DFT results

Formula  Space group  Case  Theory  Remark  Maximum n-type power factor [μW/(cm K²)]
α-ZrNI  -  carriers: electrons  a model fitted to full electron-phonon transport (PBEsol, on bands fitted to HSE06's)  -  7
ordered Ga0.5Al0.5Sb  No. 115  carriers: electrons  a model fitted to full electron-phonon transport (PBEsol, on bands fitted to HSE06's, with spin-orbit coupling)  not converged  90
Ag2HgSiTeS3  Cm  -  a model fitted to full electron-phonon transport (PBEsol, on bands fitted to HSE06's, with spin-orbit coupling)  -  6